Computed values

r²SCAN run on Ga2MoNb3C2 in No. 156 finished: nearest-neighbour Mo–C distance = 2.12 Å, nearest-neighbour Nb–C distance = 2.18 Å, nearest-neighbour Mo–Ga distance = 2.74 Å, nearest-neighbour Nb–Ga distance = 2.81 Å
r²SCAN run on Sr2BaO3 in No. 71 finished: shear modulus = 49.4 GPa, E-modulus = 124 GPa, ν = 0.26, density = 5.38 g/cm3, bulk modulus −V(∂P/∂V) = 85.9 GPa, universal anisotropy index (5G_V/G_R + K_V/K_R − 6) = 0.03
r²SCAN+U run on kosmochlor (CrNaSi2O6) finished: Na-site V_zz = 1.33 ×10²¹ V/m², electric field gradient asymmetry η at the sodium nucleus = 0.18, Na NQCC (absolute value) = 3.35 MHz, highest nuclear quadrupole resonance frequency of sodium = 1.68 MHz, Cr-site V_zz = 0.77 ×10²¹ V/m², electric field gradient asymmetry η at the chromium nucleus = 0.12
r²SCAN+rVV10 run on BiLaCs2Se4 in No. 10 finished: conduction-band effective mass = 0.37 mₑ
r²SCAN run on ordered Sr0.5Ca0.5PdAl2 in No. 38 finished: imaginary part of the interband dielectric function at 0.5 eV = 48, imaginary part of the interband dielectric function at 0.75 eV = 53, imaginary part of the interband dielectric function at 1 eV = 28, imaginary part of the interband dielectric function at 1.25 eV = 17, imaginary part of the interband dielectric function at 1.5 eV = 13, imaginary part of the interband dielectric function at 2 eV = 9.9
r²SCAN run on Ag6MgSb in No. 123 finished: ρ × λ (worst axis) = 12.7 ×10⁻¹⁶ Ω m²
r²SCAN run on NaHg2GaF8 in P2/m finished: nearest-neighbour Ga–F distance = 1.89 Å, nearest-neighbour Na–F distance = 2.16 Å, nearest-neighbour Hg–F distance = 2.24 Å
r²SCAN+rVV10 run on C10H16N2S2 in No. 15 finished: average Bader charge of C = 0.18 e, average Bader charge of H = 0.05 e, average Bader charge of N = -1.29 e, average Bader charge of S = -0.03 e
r²SCAN+SOC run on K5Cl4F in No. 139 finished: SOC-corrected r2SCAN band gap = 5.52 eV
HSE06 run on CsSiBO4 in No. 33 finished: calculated E_gap = 7.2 eV
r²SCAN run on WLa2O6 in No. 19 finished: calculated smallest same-k valence-to-conduction gap with SOC = 3.60 eV
r²SCAN+rVV10 run on HgTlNa2Cl6 in No. 146 finished: number of electrons in occupied 6s states per Tl atom = 1.5, centre of gravity of the occupied Tl 6s states with respect to the Fermi energy = -4.71 eV, number of electrons in occupied 6p states per Tl atom = 1.1, number of electrons in occupied 5d states per Hg atom = 10, centre of gravity of the occupied Hg 5d states with respect to the Fermi energy = -6.52 eV, number of electrons in occupied 3p states per Cl atom = 5.6